First-principles data

Compound & Space group & Case & Functional & Remark & Result & measured \\
\hline
Co2NiCu & Imm2 & - & MACE-MPA-0 (machine-learned potential) & without LO-TO splitting & highest optical phonon frequency at Γ 272 cm-1 & - \\
silver chromite (AgCrO$_2$) & C2/m & - & PBE & - & mass per unit volume 6.564 g/cm^3; average nearest-neighbour interatomic distance 2.033 Å; unit cell dimension a 5.112 Å; b-axis lattice constant 3.014 Å; unit-cell edge length c 6.508 Å; conventional unit cell angle β 104.5 degrees & AgCrO2 (delafossite type, R-3m): density 6.63 g/cm³ \\
In$_2$Cu$_3$Ni$_3$ & Pmm2 & - & r2SCAN+rVV10 & - & density of electronic states g(E) within roughly 0.2 eV on either side of the Fermi level 0.498 states/eV per atom & - \\
Al$_4$ZnMgO$_8$ & F$\bar{4}$3m & [001] axis strained uniaxially by -3% & PBE & - & E(ε) − E(0) 4.603 meV per atom; σ (uniaxial, tension positive) -4.727 GPa & - \\
ZnSnS$_2$ & P4/mmm & - & WC & - & density of electronic states g(E) within roughly 0.2 eV on either side of the Fermi level 0.225 states/eV per atom & - \\
CoPtFe$_6$ & P4/mmm & - & MS2 & - & magnetic moment 2.34 μ_B/atom & - \\
Fe$_4$TiY & F$\bar{4}$3m & - & r²SCAN & doubtful & theoretical energy gap 0.00 eV & - \\
Al$_2$In$_4$B$_2$Sb$_3$As$_5$ & Amm2 & sheared by +3.38% between the [100] and [010] axes & LDA & - & E(ε) − E(0) 1.837 meV per atom; shearing stress 0.725 GPa & - \\
Ta$_3$Mg$_2$NaO$_{10}$ & P4/mmm & - & PBE & - & mass per unit volume 5.657 g/cm^3; average nearest-neighbour interatomic distance 2.051 Å; unit cell dimension a 3.905 Å; unit-cell edge length c 14.90 Å; average of the 12 shortest interatomic distances from the Mg site 2.763 Å & - \\
LiNaH$_2$ & P4/mmm & +1% biaxial strain parallel to (001) & PET-OMAD-S+D3(BJ) (machine-learned potential) & - & E(ε) − E(0) 0.441 meV per atom; mean biaxial stress (tension positive) 0.634 GPa & - \\
MoCrB4 & P6/mmm & +0.75% uniaxial strain along [1-100] & PBEsol & - & density of electronic states g(E) within roughly 0.4 eV on either side of the Fermi level 0.481 states/eV per atom; maximum local spin moment 1.744 Bohr magnetons & - \\
SnSiS$_4$ & C2 & - & PBEsol & - & formation energy per atom -0.41 eV atom⁻¹ & - \\